Simulation summary

Pt2Pd3Rh2 (#12) was studied in r²SCAN, where its average net Bader charge per Rh atom equals 0.21 e, its average net Bader charge per Pd atom equals 0.00 e and its average net Bader charge per Pt atom equals -0.20 e.
V2TiSrO8 (#12) was studied in r²SCAN, where its C46 equals -7.9 GPa.
In3AgCa (#107) was studied in r²SCAN, where its DOS at the Fermi level equals 0.29 per eV per atom.
Ce2RbCl6 (#15) was studied in HSE06, where its calculated band gap equals 0.92 eV.